DFT results

We ran r2SCAN with spin–orbit coupling on melilite-type MnSr₂Ge₂OS₆ and found that its orbital contribution to the Mn magnetic moment with spins oriented along the c axis is 0.005 μ_B and its orbital contribution to the Mn magnetic moment with spins oriented along the a axis is 0.004 μ_B.

When Ni₃CoFe (Cmcm, no. 63) is calculated with r2SCAN with spin–orbit coupling, the magnetocrystalline anisotropy energy per unit volume is 0.13 MJ/m³, the MCA energy is 0.0091 meV per magnetic atom, the magnetic anisotropy field HK is 0.23 T, the magnetic hardness parameter κ is 0.28 and the BH_max limit is 229 kJ/m³.